First-principles data

Within PET-OMAD-S (machine-learned potential), CuPtNb (P-6m2, no. 187) is found to have a bulk modulus of 208 GPa.

Rb2CdZrO4 (I-4) was studied in MACE-MPA-0 (machine-learned potential), where its bulk modulus equals 32 GPa.

Within PBEsol, Hg3SSe2 (C2/c) is found to have a bulk modulus of 20 GPa.

Within PBEsol, Nb3HfC4 (Cmmm, no. 65) is found to have a bulk modulus of 303 GPa.

Within SevenNet-l3i5 (machine-learned potential), AuMgLiSe2 (Pccm, no. 49) is found to have a bulk modulus of 25 GPa.

InZnY10 (I4/mmm, no. 139) was studied in SevenNet-0 (machine-learned potential), where its bulk modulus equals 44 GPa.

Within PET-MAD-S 1.6 (machine-learned potential), Sn2In2Mg4CaSr (Amm2, no. 38) is found to have a bulk modulus of 39 GPa.

Within HSE06, Al5NiSc3 (P-62m, no. 189) is found to have a bulk modulus of 98 GPa.

SnPb3SeTe3 (P4/mmm, no. 123) was studied in PET-OMat-S (machine-learned potential), where its bulk modulus equals 40 GPa.

GaZn2Mo (P4/mmm, no. 123) was studied in PBEsol, where its bulk modulus equals 156 GPa.

W2GaAlLu2O12 (P-3, no. 147) was studied in PET-OMAD-S (machine-learned potential), where its bulk modulus equals 88 GPa.

Ba2H3Cl (P-3m1, no. 164) was studied in PBEsol, where its bulk modulus equals 36 GPa.

RuAsSe (P2_1/c, no. 14) was studied in PBEsol, where its bulk modulus equals 157 GPa.

Rh2TiV3 (P4mm, no. 99) was studied in PET-OMat-S (machine-learned potential), where its bulk modulus equals 187 GPa.

NaIBr2 (R-3m, no. 166) was studied in SevenNet-l3i5 (machine-learned potential), where its bulk modulus equals 12 GPa.

Zr2Si3C5 (I-4m2, no. 119) was studied in PBEsol, where its bulk modulus equals 183 GPa.

Within PET-OMAD-S (machine-learned potential), Cu6ZnAl (P-6m2) is found to have a bulk modulus of 138 GPa.

Al4AgNiIr2 (Cmmm, no. 65) was studied in MACE-MPA-0 (machine-learned potential), where its bulk modulus equals 168 GPa.

Nb3TaAs2P2 (Cm, no. 8) was studied in PBEsol, where its bulk modulus equals 192 GPa.

Within LDA, CdLiTeI (R3m, no. 160) is found to have a bulk modulus of 29 GPa.

Within SevenNet-0+D3(BJ) (machine-learned potential), Hf3ZrO8 (P2/m) is found to have a bulk modulus of 198 GPa.

Within PET-OMat-S (machine-learned potential), InRh3Ca2 (R-3m, no. 166) is found to have a bulk modulus of 98 GPa.

TlRb4Br5 (I4, no. 79) was studied in r²SCAN, where its bulk modulus equals 15 GPa.

Within PBEsol, Al4PBiSb2 (P-4m2, no. 115) is found to have a bulk modulus of 57 GPa.